Simulation summary

an isolated pair of neutral Ru and In atoms, lowest electronic state found, relative to the separate atoms
functional: scalar-relativistic PBE0
remark: not checked against measurements
potential energy of interaction with the atoms 2.4 Å apart: -1.511 eV